First-principles data

rhombohedral ordered PbZr0.5Ti0.5O3 [#160], H interstitial / HSE06 / ZPL for capture of a valence-band hole (initial charge state 0): 3.25 eV / reorganisation energy λ for hole capture by a centre of charge 0: 0.82 eV / average phonon energy for hole capture in charge state 0: 80 meV / lower bound on the electron–phonon coupling strength (Huang–Rhys S) for hole capture at defect charge 0: 10.3 / classical barrier for nonradiative hole capture in charge state 0: 1.79 eV / photoluminescence peak energy for radiative recombination of a valence-band hole with the defect in charge state 0: 2.43 eV
Ga7BN8 [Cm], N on B's site / r²SCAN with HSE06 band edges / ZPL for capture of a valence-band hole (initial charge state -1): 2.09 eV / reorganisation energy λ for hole capture by a centre of charge -1: 0.90 eV / average phonon energy for hole capture in charge state -1: 56 meV / classical barrier for nonradiative hole capture in charge state -1: 0.39 eV / photoluminescence peak energy for radiative recombination of a valence-band hole with the defect in charge state -1: 1.18 eV / full width at half maximum of the emission band at 300 K for hole capture at charge -1: 0.59 eV
triclinic C20H10BF2N3S4 [#2], H vacancy, atomic position 2i: 0.34, 0.01, 0.49 / r²SCAN+rVV10 with HSE06 band edges / ZPL for capture of a valence-band hole (initial charge state -1): 1.67 eV / reorganisation energy λ for hole capture by a centre of charge -1: 0.55 eV / average phonon energy for hole capture in charge state -1: 113 meV / lower bound on the electron–phonon coupling strength (Huang–Rhys S) for hole capture at defect charge -1: 4.9 / classical barrier for nonradiative hole capture in charge state -1: 0.56 eV / photoluminescence peak energy for radiative recombination of a valence-band hole with the defect in charge state -1: 1.11 eV
orthorhombic BaTeS3 [#62], Co incorporated on the Te sublattice / r²SCAN+rVV10 with HSE06 band edges / zero-phonon transition energy for electron capture by the q = 0 defect: 1.50 eV / relaxation energy for electron capture in charge state 0: 0.59 eV / ⟨ħω⟩ (e⁻ capture, initial q = 0): 30 meV / classical CC-diagram barrier to nonradiative electron trapping by a defect of charge 0: 0.35 eV / PL peak position for radiative electron capture by the 0 charge state: 0.91 eV / emission linewidth at 300 K for electron capture by the 0 charge state: 0.43 eV